DFT results

We ran r2SCAN+rVV10 on the reaction Si-C + HF → Si-F + H-C of one molecule with one Si-C bond in hydrogenated amorphous SiC with 42 atomic percent hydrogen (simulated as Si40C44H60) (at one 1.9 Å bond picked for a low transition state, with the attacked Si bonded to 4 C, and the leaving C to 4 Si at angles of 84°, 104° and 136° to the bond, before the molecule comes) (remark: the glass is a bond-switching model) and found that its Bader charge of the attacked Si is 2.78 e and its Bader charge of the leaving C is -2.71 e.

We ran r2SCAN + T-matrix and Boltzmann transport on vanadium incorporated on the Ga sublattice in ZnInGaO4 in R3m (modeled as ordered, 1 x 10^20 defects per cm^3 of charge +2, ignoring phonon scattering by free carriers, mean over all directions) (remark: this method missed its lab check on dopants that give free carriers; the defect's scattering is probably a little low; the real, disordered material conducts heat much less well; probably a little high, from the phonon mesh) and found that its reduction of the lattice thermal conductivity at 300 K is 8.6 % and its added thermal resistivity at 300 K is 3.8 m K/kW.